{"formula": "CdZnTe2", "sg": "P3m1, trigonal", "xc": "optB88-vdW", "computed widest gap near the Fermi level [eV]": 0.745, "computed gap between filled and empty levels [eV]": 0.745}
{"formula": "SnGe2SeTe2", "sg": "P3m1", "case": "S substituting for Se, 1 in 4", "xc": "DFT-PBEsol", "computed widest gap near the Fermi level [eV]": 0.311, "computed gap between filled and empty levels [eV]": 0.311}
{"formula": "GaSc3O6", "sg": "R-3, rhombohedral", "xc": "DFT (LDA)", "computed widest gap near the Fermi level [eV]": 4.134, "computed gap between filled and empty levels [eV]": 4.134}
{"formula": "w-BN", "sg": "P63mc, hexagonal", "xc": "DFT-r2SCAN", "computed widest gap near the Fermi level [eV]": 5.722, "computed gap between filled and empty levels [eV]": 5.722, "lab value": "BN (phase not stated): band gap 6.0 eV (indirect)"}
{"formula": "Na4MnFeCl8", "sg": "P2/m, monoclinic", "case": "substitutional Pb on the Na site (PbNa) (7-fold site), 12.5% Pb", "xc": "DFT-PBEsol", "remark": "doubtful", "computed widest gap near the Fermi level [eV]": 1.029}
{"formula": "Cd4SSe3", "sg": "Pm, monoclinic", "case": "substitutional As on the Se site (AsSe) (site 3 of 3), 16.7% As", "xc": "DFT-PBEsol", "computed widest gap near the Fermi level [eV]": 0.341, "computed gap between filled and empty levels [eV]": 0.000}
{"formula": "InGaO3", "sg": "R-3", "xc": "DFT-PBE", "computed widest gap near the Fermi level [eV]": 1.452, "computed gap between filled and empty levels [eV]": 1.452, "lab value": "InGaO3 (β-Ga2O3 type, C2/m): band gap 3.3 eV (approximate)"}
{"formula": "wurtzite AlN", "case": "neutral Al vacancy defect (VAl), 48-atom cell", "xc": "DFT-r2SCAN", "computed widest gap near the Fermi level [eV]": 3.367, "computed gap between filled and empty levels [eV]": 0.976, "lab value": "undoped AlN (P63mc): band gap 6.1 eV"}